Calculated properties

Ba-Zn compound BaZn₃ [Pmmn, orthorhombic] by DFT-r2SCAN → lightness (L*) 78, CIELAB a* 7, CIE b* 6, chroma (C*ab) 9
TaNb6Ru [I4/mmm] by DFT-r2SCAN → lightness (L*) 84, CIELAB a* -1, CIE b* 3, chroma (C*ab) 4
Sc-Ni-Sn compound Sc₂NiSn₂ [C2/m, monoclinic] by DFT-r2SCAN → lightness (L*) 73, CIELAB a* 2, CIE b* 0.00, chroma (C*ab) 2
Mg3Au3Zn2 [Immm] by DFT-r2SCAN → lightness (L*) 92, CIELAB a* 0.00, CIE b* -1, chroma (C*ab) 1